DFT results

NO/Rh(211), 1.07 nm² surface supercell
functional: rev-vdW-DF2
work function (7.5 per nm²): 5.98 eV
mean Bader charge per adsorbate (7.5 per nm²): -0.36 e
work function (9.4 per nm²): 6.01 eV
mean Bader charge per adsorbate (9.4 per nm²): -0.36 e
work function (11.2 per nm²): 6.03 eV
mean Bader charge per adsorbate (11.2 per nm²): -0.35 e

β-Si3N4(0001) with 6.0 NH2 and 6.0 NH per nm², reaction N-H* + Ru(EtCp)(dmpd) → N-Ru(EtCp)* + Hdmpd (first ligand exchange; dmpd = 2,4-dimethylpentadienyl), 1.50 nm² cell
functional: RPBE//r²SCAN+rVV10
remark: r2SCAN+rVV10 missed its lab check on barriers
activation barrier (from the adsorbed state): 2.74 eV
transition-state energy (relative to the separated reactants): 3.04 eV
reverse barrier (from the adsorbed products): 0.36 eV
overall barrier (largest rise from any state to a later one, desorption included): 3.04 eV

single gas-phase pair of neutral Mn and Pb atoms, lowest-energy state found, with respect to the isolated atoms
functional: scalar-relativistic MP2
remark: not checked against measurements; lacks spin-orbit coupling, which matters here
interaction energy (1 Å apart): 193.0 eV
interaction energy (1.1 Å apart): 127.6 eV
interaction energy (1.2 Å apart): 86.27 eV
interaction energy (1.3 Å apart): 57.06 eV
interaction energy (1.4 Å apart): 37.88 eV
interaction energy (1.5 Å apart): 26.23 eV

amorphous Si28B6P4O75 (BPSG, 3 B : 2 P : 14 Si), reaction P=O + NH3 → P(NH2)-OH of one molecule with one P=O bond, reaction at one representative 1.45 Å bond, the attacked phosphorus lying 1.45, 1.57, 1.57 and 1.60 Å from its four bonded O atoms, the double-bonded oxygen joined to 1 P
functional: r²SCAN on r²SCAN+rVV10 geometries
remark: barely checked against measurements; the glass is a bond-switching model; probably about 0.2 eV too low, to judge by coupled cluster on molecules
transition-state energy (relative to the free gas and the empty glass): 1.69 eV

reaction W(CO)5(g) + e⁻ → W(CO)4⁺(g) + CO(g) + 2e⁻
functional: ωB97M-V//ωB97X-D3(BJ)
remark: not checked against measurements; far from the other functionals
thermochemical threshold energy at 0 K: 9.66 eV

Si (Fd-3m), ordered In-for-Si substitution (1 per 16 Si sites), electrically neutral F-43m cell of Si15In, tensile test along [111], fully relaxed apart from the imposed strain
functional: DFT (PBEsol)
remark: not checked against measurements; earlier instabilities weren't tested
ideal tensile strength (first peak of the true stress): 16.7 GPa
engineering tensile strain at the peak stress: 17.5 %
change in the ideal tensile strength from the pure host's: -17.4 %

T-phase (P42/nmc) ZrO2 (100) film with 8 layers of metal ions and vacuum on both sides, indices in the a, b, c = 3.6, 3.6, 5.2 Å setting, adsorbate-free
functional: PBEsol on r²SCAN+rVV10 geometries
remark: not checked against measurements; the film left that phase as it relaxed, and what it became depends on the search
excess energy per surface area (mean of both faces, relative to the crystal): 1.193 J/m²
energy relative to the bulk monoclinic (P21/c) phase: 427.0 meV per cation
magnitude of the difference between its faces' vacuum levels: 0.00 eV

α-SiO2(0001) (quartz) with 9.7 geminal Si–OH groups per nm², surface O atom (bonded to H and Si, and to B of the adsorbate; donating an H bond to O; 0.1 Å below the adsorbate-free surface's top heavy atom) beside intact adsorbed BF3, coverage 0.70 × 10¹⁴ cm⁻²
functional: r²SCAN+rVV10
bond length O-H: 1.02 Å
bond length O-Si: 1.67 Å
bond length O-B (to the adsorbate): 1.62 Å
hydrogen-bond length from H to its acceptor (donated to O): 1.55 Å

monoclinic HfO2 (P21/c), Cu on Hf's site, charge 0, spin 1/2, about C1 symmetry, nucleus: O with 3 Hf at 2.07 to 2.15 Å, 2.66 Å from the atom with the most spin
functional: HSE06 hybrid DFT
remark: a lower, rearranged state exists
principal ¹⁷O hyperfine value (smallest in size): -0.45 MHz
principal ¹⁷O hyperfine value (middle in size): -0.78 MHz
principal ¹⁷O hyperfine value (largest in size): -15.3 MHz
core-polarization part of the isotropic ¹⁷O hyperfine coupling: 3.92 MHz

TiO2 in the rutile structure with Be on 1 of the Ti sites and F on 2 of the O sites in 8 formula units, lowest-energy configuration found, relaxed to zero stress, space group Cm
functional: r²SCAN+rVV10
remark: not checked against measurements
effective coordination number of Be: 3
largest displacement of Be from its ideal site: 0.95 Å
largest displacement of O from its ideal site: 0.08 Å
largest displacement of F from its ideal site: 0.14 Å

tetragonal-phase (P4mm) PbTiO3(001) with RuO2-terminated SrRuO3(001) top and bottom contacts shorted together, 17 cation planes thick, ending in PbO, cubic perovskite SrRuO3 strained to fit the film, abrupt single-domain model, with Ba in place of all the outermost cations at its top interface, polarized toward the top interface
functional: PBEsol with a finer k-mesh on r²SCAN+rVV10 geometries
remark: the same calculation in HSE06 missed its lab check; carriers spilled into the film in r2SCAN+rVV10, so barriers and fields reflect a pinned band edge, not the interface
electron barrier (interface that the polarization points away from): 0.87 eV
electron barrier (interface that the polarization points toward): -0.20 eV
hole barrier (interface that the polarization points away from): 0.72 eV
hole barrier (interface that the polarization points toward): 1.78 eV

lone ruthenium (Ru) atom on free-standing monolayer h-BN with a six-atom vacancy cluster forming one ring
functional: r²SCAN+rVV10
remark: this method missed its lab check
binding energy (at its deepest site, against the free atom, positive if bound): 6.18 eV
energy relative to bulk Ru (at its deepest site): 0.49 eV
energy relative to an adatom on the pristine sheet (at its deepest site): -5.29 eV